DFT results

crystal & symmetry & system & method & remark & relaxed cleavage energy (sum over both faces) [J/m2] \\
\hline
Ir & Fm-3m & brittle cleavage along a (111) sheet of Cr solutes occupying Ir lattice sites, 3.91 Cr atoms/nm² (1 per 4 primitive surface cells), charge-neutral supercell, cleaved between atomic layers 2.22 Å apart & r²SCAN & not checked against measurements; r2SCAN probably overstates the clean faces' magnetism & 5.22 \\